Computed values

r2SCAN+rVV10 shifted to the HSE06 gap run on C6H4Br2 (P21/c) finished: static index of refraction (electronic only) = 1.85, ε_∞ = 3.43, real part of the complex refractive index at 589 nm = 1.90, birefringence Δn at long wavelengths = 0.335, birefringence at a wavelength of 589 nm = 0.371, Abbe number = 24
r2SCAN run on NbFe (R-3m) finished: number of electrons in occupied 4d states per Nb atom = 4.3, occupied Nb 4d band center relative to the Fermi level = -2.13 eV, number of electrons in occupied 3d states per Fe atom = 6.7, occupied Fe 3d band center relative to the Fermi level = -2.59 eV
HSE06 run on SrCr2O4 (Pmmn) finished: size of the largest magnetic moment inside any chromium atomic sphere = 2.44 μB
r2SCAN run on ZnZr4S8 (R-3m) (remark: metallic, and in good metals electrons carry most of the heat) finished: Pugh ratio (K/G) = 1.78, longitudinal wave speed c_L = 4.46 km s⁻¹, S-wave velocity V_S = 2.53 km s⁻¹, mean sound speed = 2.81 km s⁻¹, Debye temperature θ_D = 300 K, minimum lattice thermal conductivity κ_min = 0.68 W/mK
r2SCAN run on Ba3CaPd8 (R3m) finished: real part of the relative permittivity at 633 nm = 3.0, imaginary relative permittivity (2nk) at 633 nm = 23
r2SCAN run on SrPdGeN (P4/nmm) finished: volume per atom = 17.9 Å3/atom
HSE06 run on Y3AlS6 (Cmc21) finished: computed E_g^dir = 3.22 eV, computed band-gap energy (incl. SOC) = 3.21 eV
r2SCAN run on TaIrAl2 (P4/mmm) finished: interband ε_2 at 3 eV = 14, interband ε_2 at 5 eV = 9.1
r2SCAN+rVV10 run on NaInBr2 (Fd-3m) finished: average Bader charge of Na = 0.88 e, average Bader charge of In = 0.71 e, average Bader charge of Br = -0.80 e
r2SCAN run on PtAuF6 (P-1) finished: elastic tensor component C24 = -4.2 GPa, elastic tensor component C25 = 5.5 GPa, elastic tensor component C26 = 4.1 GPa, elastic tensor component C34 = 8.7 GPa, elastic tensor component C35 = 2.8 GPa, elastic tensor component C36 = 2.3 GPa
r2SCAN run on LiMgHgBi (F-43m) finished: pressure coefficient of the band gap dE_g/dP = -32.2 meV/GPa, computed band gap volume deformation potential = 1.29 eV, computed derivative of the smallest direct gap with respect to ln V = 1.29 eV, bulk modulus B = 40.1 GPa
HSE06 run on CdOH (C2/m) finished: computed energy gap = 0.99 eV
r2SCAN+U run on Ba2CoGe2O7 (P-421m) finished: shear modulus μ = 33.8 GPa, tensile modulus = 89.2 GPa, Poisson's ratio = 0.32, density ρ = 5.00 g/cm3, bulk modulus B = 82.5 GPa, A_U = 0.05
r2SCAN run on Ba2Pd (I41/amd) finished: average Bader charge of Ba = 0.86 e, average Bader charge of Pd = -1.64 e
r2SCAN run on Sr3Zn2Ga2 (C2/m) finished: interband ε_2 at 3 eV = 7.4, interband ε_2 at 5 eV = 4.0
r2SCAN+U run on CaTi2O4 (Cmcm) finished: electron effective mass along [001] = 1.5 m0, electron m* (∥ a) = 2.3 m0, electron mass parallel to the b-axis = 4.1 m0